First-principles data

ordered GeSn1.5Si0.5N4 in C2 by SevenNet-l3i5 (machine-learned potential) -> formation energy 0.01 eV per atom
ordered HfMo0.5W0.5O5 in Cm, neutral oxygen vacancy (V(O)) (site 7 of 8), 28-atom host supercell by PBEsol -> average DOS within approximately ±0.4 eV of the Fermi level 0.113 states/eV per atom